When Na4BaO3 in R-3 (compare: mixture) is calculated with PBE against the same mixture, the energy in PBE above the mixture of its competing phases is 49 meV per atom.